The band of the bend of SiH bonded to Cl and two O (2 modes per cell) at the reacting site after the step O-SiHCl2* + H2O → O-SiHCl(OH)* + HCl (earlier: SiHCl3 binds at O-H and loses Cl as HCl) on a-SiO2 surface at a coverage of 4.1 OH/nm² (simulation cell of 1.5 nm²) was studied in PBEsol (remark: not checked against measurements; one small patch, and a learned potential made the glass; the product may have lower forms; rough, from few k-points), where its infrared intensity (per cell, summed over both in-plane directions) equals 250 km/mol.
The band of the antisymmetric Hf-N stretch of N bonded to two C and Hf (mixed with the rock of CH3 bonded to C; skeletal bend at N bonded to two C and Hf; one mode per cell) at the reacting site after the step Si-H* + Hf(NEtMe)4 → Si-Hf(NEtMe)3* + HNEtMe on hydrogen-terminated silicon (111) with one hydrogen atom on every surface atom (simulation cell of 1.2 nm²) was studied in PBEsol (remark: not checked against measurements; the product may have lower forms; rough, from few k-points), where its infrared intensity (per cell, summed over both in-plane directions) equals 21 km/mol.